Computed values

| compound | space group | system | method | remark | result |
|---|---|---|---|---|---|
| orthorhombic Ba4ZnO(001) slab | Cmcm, No. 63 | 10.7 Å slab | GGA-PBEsol | - | mean density of states in a window of roughly ±0.2 eV centred on E_F 1.000 states/eV per atom |
| rhombohedral KRuO3(10-11) slab | R-3m, No. 166 | 13.4 Å slab | AM05 | - | mean density of states in a window of roughly ±0.2 eV centred on E_F 0.515 states/eV per atom |
| Sc2Se | - | (100) film, about 7 Å thick, with Ag for the outermost Sc | rev-vdW-DF2 | - | mean density of states in a window of roughly ±0.2 eV centred on E_F 0.626 states/eV per atom |
| Sc2Pd2Ag | P4/mbm | - | r2SCAN+SOC | doubtful | mean density of states in a window of roughly ±0.2 eV centred on E_F 0.831 states/eV per atom |
| tetragonal Ti3MoC4(100) slab | I4/mmm, No. 139 | 10.7 Å slab | r²SCAN | - | mean density of states in a window of roughly ±0.2 eV centred on E_F 0.286 states/eV per atom |
| tetragonal La2Ni2Sn | P4/mbm, No. 127 | - | HSE12 | - | mean density of states in a window of roughly ±0.2 eV centred on E_F 0.426 states/eV per atom |
| TiTaNiAu | P4mm | - | LDA | - | mean density of states in a window of roughly ±0.2 eV centred on E_F 0.509 states/eV per atom; ⟨v_F⟩ 4.386 10⁵ m/s |
| Zr3Au | P4/mmm | (110) surface, 11.3 Å film | HSE | - | mean density of states in a window of roughly ±0.2 eV centred on E_F 0.857 states/eV per atom |